TiP2S6 (space group Fdd2) (gap: G0W0, wavelength: 589, thickness: 500) was studied in r2SCAN with independent particles and G0W0's gap, where its spread of the onset of absorption between polarisations equals 0.00 eV, its absorption coefficient at 589 nm equals 0.00 per μm, its limiting solar efficiency of a film 500 nm thick equals 9.9 % and its electronic permittivity by independent particles equals 5.57.
Within r2SCAN+rVV10, AgScSe2 (space group No. 186) is found to have a density of 5.51 g/cm³, an energy above competing phases of 23 meV/atom and a cohesive energy of 4.46 eV/atom. As measured, AgScSe2 (orthorhombic, AgErSe2 type, P212121) has a density of 5.33 g/cm³ (X-ray density).
La2Rh5B4 (space group No. 69) was studied in r²SCAN, where its density equals 8.85 g/cm³, its energy above competing phases equals -18 meV/atom, its cohesive energy equals 6.20 eV/atom and its states at Fermi level equals 0.34 per eV per atom.
Within HSEsol, BaMgI4 (space group No. 14) is found to have a net magnetic moment of 0.00 μB per atom.
Ba2AgFeO6 (space group No. 225) was studied in r2SCAN+U, where its net magnetic moment equals 0.00 μB per atom.
Within r²SCAN, LaV2Si2C (space group No. 123) is found to have a volume of 15.6 Å³ per atom.
MnFe2O2F4 (space group No. 60) was studied in r2SCAN+U, where its volume equals 11.4 Å³ per atom.
Within r2SCAN+U, ZnCrO4 (zinc chromate) (space group No. 82) is found to have a volume of 18.9 Å³ per atom.
Within r²SCAN, KCr3S5 (space group No. 11) is found to have a density of 3.39 g/cm³, an energy above competing phases of 16 meV/atom and a cohesive energy of 4.06 eV/atom.
Within GGA-PBE, KAlS2 (space group No. 15) (NSP calculation) is found to have a density of 1.92 g/cm³ and a cohesive energy of 3.91 eV/atom.
V2Be2CN2 (space group No. 166) was studied in r2SCAN+rVV10, where its density equals 4.84 g/cm³, its cohesive energy equals 5.94 eV/atom and its states at Fermi level equals 0.232 per eV per atom.
MnOsF7 (space group No. 156) was studied in PBE with spin-orbit coupling, self-consistent, where its self-consistent anisotropy constant K in PBE equals 19.43 MJ/m³ and its self-consistent anisotropy energy per magnetic atom in PBE equals 8.884 meV.
Within r2SCAN+D4, AuSeF7 (space group No. 1) is found to have a volume of 15.4 Å³ per atom.
Within r2SCAN+U, Na3AgFe2O6 (space group No. 12) is found to have a volume of 11.1 Å³ per atom.
KCuSe (space group No. 129) was studied in r²SCAN, where its density equals 4.41 g/cm³, its energy above competing phases equals 90 meV/atom and its cohesive energy equals 3.15 eV/atom.
Within HSE, Cs2NaGaF6 (space group No. 82) is found to have a computed band gap of 7.61 eV.